Simulation summary

At the optB88-vdW//r2SCAN+rVV10 level, the reaction N-H* + MoCp2H2 → N-MoH(C5H5)2* + H2 (MoCp2H2 = bis(cyclopentadienyl)dihydridomolybdenum) at a full inhibitor layer of acetic acid (bound by AcOH + NH2* → C2H3O2* + NH3; 4.3 per nm²), less one molecule per cell, on amorphous Si3N4 with 4.3 NH2 and 4.3 NH per nm² (1.16 nm² cell) (remark: not checked against measurements; its edge-sharing tetrahedra may be unusually reactive; one patch of a glass that a learned potential made; the slab has a lower form) shows a reaction energy before product desorption, relative to the separated reactants of 0.51 eV and a reaction energy between isolated reactants and isolated products of 0.63 eV.

According to rev-vdW-DF2//r2SCAN+rVV10, the reaction Si-H* + Hf(MeCp)2Me(OMe) → Si-OMe* + HfH(MeCp)2Me (Hf(MeCp)2Me(OMe) = methoxo(methyl)bis(methylcyclopentadienyl)hafnium) on α-cristobalite SiO2(101) surface with 4.9 Si-H groups per nm² (1.63 nm² periodic slab model) (remark: not checked against measurements) has a reaction energy before product desorption, relative to the separated reactants of -0.12 eV, a reaction energy between isolated reactants and isolated products of 0.36 eV and a desorption energy E_des of the gas-phase product of 0.48 eV.

According to RPBE//r2SCAN+rVV10, the reaction MoF6 → MoF5* + F* on disordered RuO2 layer on Ru(0001), with 3.8 OH per nm² (a model of ruthenium's native oxide) (1.57 nm² cell) (remark: not checked against measurements; a structure isn't fully relaxed; its electronic state is in doubt; one patch of a glass that a learned potential made) has a reaction energy before product desorption, relative to the separated reactants of 0.78 eV.

At the r2SCAN+rVV10 level, the reaction C3H9OSi* + H* → C3H10OSi at a full inhibitor layer of (dimethylamino)trimethylsilane (bound by SiMe3(NMe2) + H* → SiC3H9* + C2H7N; 2.8 per nm²) on wurtzite-structure (B4) CoO(0001) with 5.7 bridging OH per nm², standing in for the native oxide of cobalt (1.40 nm² periodic slab model) (remark: this method missed its lab check on layers' densities and losses) shows a reaction energy ΔE, products in the adsorbed state of 1.34 eV, a reaction energy ΔE, products fully separated of 2.57 eV and a desorption energy E_des of the gas-phase product of 1.24 eV.

At the RPBE//r2SCAN+rVV10 level, the reaction Mo(CO)6 → Mo(CO)5* + CO* on clean TiN(100) surface (1.16 nm² periodic slab model) (remark: not checked against measurements) shows a reaction energy with the products still adsorbed and the surface annealed, referenced to the separated reactants of 0.32 eV.

At the HSE06-D3(BJ)//r2SCAN+rVV10 level, the reaction HfCl4 → HfCl3* + Cl* at a full inhibitor layer of CF3C2H4SH (bound by CF3C2H4SH + OH* → C3H4SF3* + H2O; 3.3 per nm²) on a-HfO2 (6.7 OH/nm²) (1.19 nm² periodic slab model) (remark: not checked against measurements; one patch of a glass that a learned potential made) shows a reaction energy before product desorption, relative to the separated reactants of -0.84 eV.

According to r2SCAN+rVV10, the reaction MoO2(acac)2 → MoO2(acac)* + acac* (opening one of the surface's Si-Si bonds; MoO2(acac)2 = bis(acetylacetonato)dioxomolybdenum) on Si(100) (2×1) reconstructed surface with every dimer atom capped by one H (2.36 nm² periodic slab model) (remark: not checked against measurements) has a reaction energy before product desorption, relative to the separated reactants of -0.32 eV.

According to HSE06-D3(BJ)//r2SCAN+rVV10, the reaction O-H* + Hf(NMe2)4 → O-Hf(NMe2)3* + HNMe2 (Hf(NMe2)4 = tetrakis(dimethylamido)hafnium) at a full inhibitor layer of 3-hexyne (bound by hexyne + H* → C6H11*; 2.7 per nm²) on amorphous WO3 with 4.1 × 10¹⁴ OH/cm² (model of W native oxide) (1.46 nm² periodic slab model) (remark: not checked against measurements; a surface atom is drawn up, over an unknown barrier; its electronic state is in doubt; may be too low, as electrons probably enter the slab's coarsely sampled conduction band; one patch of a glass that a learned potential made) has a reaction energy before product desorption, relative to the separated reactants of 1.08 eV and a reaction energy between isolated reactants and isolated products of 0.47 eV.